{"formula": "non-crystalline InGaZnO4", "case": "O atom (bonded to 1 In, 2 Ga and 1 Zn; 2.88 Å from the defect) at an O vacancy holding one H (charge +1; as H on metal; the missing O was bonded to 1 In, 1 Ga and 2 Zn; nearest metals Zn at 2.1 Å, Ga at 2.1 Å, In at 2.1 Å, Zn at 2.3 Å and Zn at 3.3 Å)", "xc": "LAK on r2SCAN geometries", "remark": "such values missed their lab check; a learned potential made the glass", "electric quadrupole coupling constant C_Q of the O-17 nucleus [MHz]": 2.70}